Computed values

1. double perovskite Ba₂YNbO₆: r2SCAN, of the electrons alone, at long wavelengths refractive index (RI) 2.100, double refraction 0.000
2. orthorhombic potassium telluride (K₂Te₃) (Pnma): r2SCAN, of the electrons alone, at long wavelengths refractive index (RI) 2.818, double refraction 1.583
3. Ga2S3 (C2): PBEsol, of the electrons alone refractive index (RI) 2.586, double refraction 0.054 [experimental value: Ga2S3 (β, monoclinic, Cc): size of the birefringence 0.0239 (single crystal)]
4. monoclinic zirconium tantalum nitride (ZrTaN₃) (C2/m): r2SCAN, of the electrons alone refractive index (RI) 3.157, double refraction 0.286
5. cubic lutetium aluminum fluoride (LuAlF₆) (Pn3̄): r2SCAN, of the electrons alone, at long wavelengths refractive index (RI) 1.397, double refraction 0.000
6. RbAgO (I4/mmm): r2SCAN, of the electrons alone, at long wavelengths refractive index (RI) 1.886, double refraction 0.212
7. langbeinite-type Rb₂Mg₂W₃O₁₂: r2SCAN, of the electrons alone, at long wavelengths refractive index (RI) 1.652, double refraction 0.000
8. triclinic Cu₂As₃P (P1̄): r2SCAN, of the electrons alone, at long wavelengths refractive index (RI) 4.280, double refraction 0.411
9. monoclinic potassium aluminum fluoride (KAlF₄) (P2₁/c): r2SCAN, of the electrons alone, at long wavelengths refractive index (RI) 1.394, double refraction 0.011
10. trigonal LaYO₂Se (P3m1): r2SCAN, of the electrons alone, at long wavelengths refractive index (RI) 2.270, double refraction 0.024
11. trigonal Hf₂PoO₆ (P3̄1m): r2SCAN, of the electrons alone, at long wavelengths refractive index (RI) 2.321, double refraction 0.069
12. monoclinic barium neodymium aluminum oxide (Ba₂NdAlO₅) (P2₁): r2SCAN, of the electrons alone, at long wavelengths refractive index (RI) 1.925, double refraction 0.052
13. tetragonal Na₂GaAlSi₂O₈ (P4̄): r2SCAN, of the electrons alone, at long wavelengths refractive index (RI) 1.547, double refraction 0.009
14. orthorhombic cesium thallium fluoride (CsTlF₄) (Amm2): r2SCAN, of the electrons alone, at long wavelengths refractive index (RI) 1.520, double refraction 0.029
15. orthorhombic PtGeSe (Pca2₁): r2SCAN, of the electrons alone, at long wavelengths refractive index (RI) 4.379, double refraction 0.038
16. orthorhombic Cd(SCN)₂ (Pnnm): r2SCAN, of the electrons alone, at long wavelengths refractive index (RI) 1.808, double refraction 0.307